Zr3ZnN (Cmcm) by r²SCAN+rVV10 → magnetic moment 0.00 μB per atom